First-principles data

formula; symmetry; case; functional; remark; A_iso(¹¹⁵In) [MHz]; ¹¹⁵In anisotropic HF coupling A_aniso (A∥ = A_iso + 2A_aniso) [MHz]
IGZO; P2/m; tungsten-for-indium substitution next to a vacancy on the gallium sublattice, Ga and Zn ordered in rows, charge -1, spin 1/2, on the In site with 6 O at a mean 2.19 Å, about C1 symmetry, nucleus: In with 6 O at 2.12 to 2.26 Å, 3.34 Å from the atom with the most spin; PBEsol on HSE06 geometries; "sensitive to the k-mesh; the isotropic part lacks core polarization"; 625; 5.03
indium phosphide; -; boron-for-indium substitution next to the hydrogen interstitial, charge 0, spin 1/2, about C3v symmetry, nucleus: In with 4 P at 2.56 to 2.57 Å, 10.76 Å from the atom with the most spin, mean of 3 alike; HSE06; "this charge is never the stable one; the isotropic part lacks core polarization"; 6.83; 0.31
bixbyite indium oxide; -; magnesium-for-indium substitution next to a nitrogen-for-oxygen substitution, charge +1, spin 1/2, on the In site with 6 O at a mean 2.19 Å, about C1 symmetry, nucleus: In with 5 O at 2.16 to 2.20 Å and 1 N at 2.27 Å, 2.27 Å from the atom with the most spin; PBEsol on HSE06 geometries; the isotropic part lacks core polarization; -112; 3.84
baddeleyite-type hafnium oxide; -; indium-for-hafnium substitution next to a tin-for-hafnium substitution, charge 0, spin 1/2, about C1 symmetry, nucleus: In with 7 O at 2.10 to 2.38 Å, part of the defect, 2.22 Å from the atom with the most spin; DD-PBE0 on HSE06 geometries; "a lower, rearranged state exists; the isotropic part lacks core polarization"; -62.9; -1.63
silicon; -; substitutional indium next to the nickel interstitial, charge 0, spin 1/2, about Cs symmetry, nucleus: In with 4 Si at 2.48 to 2.68 Å and 1 Ni at 2.53 Å, part of the defect, 2.53 Å from the atom with the most spin; HSE06; the isotropic part lacks core polarization; -4.42; 59.6
beta-Ga2O3; C2/m; In on Ga's site next to a vacancy of Ga, charge -1, spin 1, on the Ga site with 4 O at a mean 1.84 Å and the Ga site with 6 O at a mean 2.00 Å, about Cs symmetry, nucleus: In with 6 O at 2.08 to 2.23 Å, part of the defect, 3.51 Å from the atom with the most spin; HSE06; the isotropic part lacks core polarization; -0.21; 0.17